DFT results

Within r²SCAN+rVV10 and r²SCAN, Ga2Mg2Se2S3 [P-3m1] is found to have an average LO phonon energy of 38 meV. Within r2SCAN meta-GGA, melilite-type Be2La2GeO7 is found to have an average LO phonon energy of 66 meV. Within r²SCAN+rVV10 and r²SCAN, In4S3 [Pnnm] is found to have an average LO phonon energy of 22 meV. Within r2SCAN meta-GGA, YBiP2O8 [I-4m2] is found to have an average LO phonon energy of 59 meV. GaAl2N3 [Cc] was studied in r2SCAN meta-GGA, where its average LO phonon energy equals 103 meV. Ba2SiP2 [P21/c] was studied in r²SCAN+rVV10 and r²SCAN, where its average LO phonon energy equals 25 meV. Within r2SCAN meta-GGA, thenardite-type cadmium orthosilicate is found to have an average LO phonon energy of 53 meV. Sr3P3N7 [P2/c] was studied in r2SCAN meta-GGA, where its average LO phonon energy equals 57 meV. Ga2ZnSe3S [P1] was studied in r2SCAN meta-GGA, where its average LO phonon energy equals 32 meV. chalcopyrite lithium indium diselenide [I-42d] was studied in r²SCAN+rVV10 and r²SCAN, where its average LO phonon energy equals 29 meV. ZnY2S4 [Pnma] was studied in r2SCAN meta-GGA, where its average LO phonon energy equals 39 meV. Within r2SCAN meta-GGA, Tm3NdS6 [P21/m] is found to have an average LO phonon energy of 38 meV. Within r²SCAN+rVV10 and r²SCAN, digallium pentatelluride [Cmc21] is found to have an average LO phonon energy of 13 meV. Within r²SCAN+rVV10 and r²SCAN, cubic cesium tin bromide [Pm-3m] is found to have an average LO phonon energy of 20 meV. CdMgSeS [R3m] was studied in r²SCAN+rVV10 and r²SCAN, where its average LO phonon energy equals 37 meV. Within r2SCAN meta-GGA, IrAuS2 [R-3m] is found to have an average LO phonon energy of 14 meV.